Calculated properties

| Formula | Space group | Case | Functional | Remark | Result |
|---|---|---|---|---|---|
| ScGaAlN3 | P3m1 | +1% uniaxial strain along [1-100], other dimensions held | DFT-HSE06 | - | computed band gap Eg 2.50 eV |
| HfZrSe3Te | P3m1 | - | r2SCAN+rVV10 | without LO-TO splitting | ω_max(Γ) 255 cm⁻¹ |